Calculated properties

When omeiite (OsAs2) (Pnnm, orthorhombic) is calculated with Slack's formula on r²SCAN's elastic constants, the phonon thermal conductivity at T = 300 K (Slack model) is 49.5 W/(m K).